Calculations on Ba4As2O (I4mm) with B3LYP yield a calculated minimum direct energy gap of 1.730 eV.
Calculations on AgReO4 (I41cd) with PBE0 (remark: doubtful: the cell isn't fully relaxed) yield an incompressibility of 22 GPa. Experimentally, AgReO4 (I41/a) has a bulk modulus of 31 GPa.
With LDA, we obtain for KErO2 (R-3m) (+1.6% uniaxial strain along [0001]) a calculated bandgap of 0.0 eV.
Calculations on LaYScAlO6 (R3) (uniaxially strained by -1.5% along [11-20]) with r2SCAN+rVV10 yield an energy difference ΔE with respect to the unstrained lattice of 2.133 meV per atom and a uniaxial stress (tension positive) of -3.505 GPa.
Calculations on Mo4Te5S3 (Cm) with rVV10 yield an atomic volume of 24 Å³/atom.
With r²SCAN, we obtain for IrRhGe4 (P4/mmm) a unit-cell edge length a of 4.163 Å, a c-axis length of 5.932 Å, a crystal density of 9.460 g/cc and an avg. NN distance rNN of 2.553 Å.
With r²SCAN, we obtain for Nb5Ir7 (Pmm2) (+1.2% biaxial strain in the (001) plane) a unit-cell edge length a of 2.860 Å, a lattice constant b of 13.88 Å, a c-axis length of 4.786 Å, a crystal density of 15.82 g/cc, an avg. NN distance rNN of 2.747 Å and a shortest Ir–neighbor distance in the first coordination shell of 2.720 Å.
Calculations on titanium nitride (TiN) (P63/mmc) (at a pressure of 1.5 GPa) with MS0 (remark: doubtful) yield a mean carrier speed at the Fermi energy of 4.032 10⁵ m/s.